Simulation summary

formula; space group; system; method; total spin-up minus spin-down population of the Al atoms [electrons]; total spin-up minus spin-down population of the Ge atoms [electrons]; total spin-up minus spin-down population of the N atoms [electrons]; total spin-up minus spin-down population of the Ti atoms [electrons]
wurtzite AlN; P63mc; Ge on Al's site next to Ti on Al's site, charge +1, spin 1/2, about Cs symmetry; PBEsol on HSE06 geometries; 0.08; 0.02; 0.12; 0.78